Simulation summary

With DFT (r2SCAN), we obtain for BaLaCu2Ge2 (space group No. 164) a resistivity times mean free path, ρλ (along c) of 181.2 10⁻¹⁶ Ω m².

Calculations on IrO2 (space group P42/mnm) (-3% uniaxial strain along [001]) with DFT-PBEsol yield a resistivity times mean free path, ρλ (along c) of 17.15 10⁻¹⁶ Ω m², an energy relative to the unstrained cell of 14.85 meV/atom and a uniaxial stress, positive in tension of -14.50 GPa.

With DFT (r2SCAN), we obtain for Mo2Si (space group No. 140) a resistivity times mean free path, ρλ (along c) of 6.263 10⁻¹⁶ Ω m².

With DFT (r2SCAN), we obtain for Pt2Ni2GeSi (space group No. 99) a resistivity times mean free path, ρλ (along c) of 36.57 10⁻¹⁶ Ω m².

With DFT (r2SCAN), we obtain for CuInSn (space group No. 131) a resistivity times mean free path, ρλ (along c) of 11.12 10⁻¹⁶ Ω m².

Calculations on BaGa2Si2 (space group No. 164) with DFT (r2SCAN) yield a resistivity times mean free path, ρλ (along c) of 66.29 10⁻¹⁶ Ω m².

Calculations on ordered Mg0.5Zn1.5Ag (space group No. 191) with DFT (r2SCAN) yield a resistivity times mean free path, ρλ (along c) of 10.30 10⁻¹⁶ Ω m².

Calculations on LaPdIrGe2 (space group I-4m2) with DFT (r2SCAN) yield a resistivity times mean free path, ρλ (along c) of 15.59 10⁻¹⁶ Ω m².

With DFT-PBEsol, we obtain for Ca2LaAlN (space group P4/mmm) (on the lattice of Ca2LaInN) a resistivity times mean free path, ρλ (along c) of 15.83 10⁻¹⁶ Ω m².

With DFT-PBEsol, we obtain for Mg2ScPd3 (space group P4/mmm) a resistivity times mean free path, ρλ (along c) of 7.767 10⁻¹⁶ Ω m².

With DFT-PBEsol, we obtain for AgCuGa2 (space group I4/mmm) a resistivity times mean free path, ρλ (along c) of 8.199 10⁻¹⁶ Ω m².

With DFT (r2SCAN), we obtain for NbVC (space group No. 129) a resistivity times mean free path, ρλ (along c) of 18.95 10⁻¹⁶ Ω m².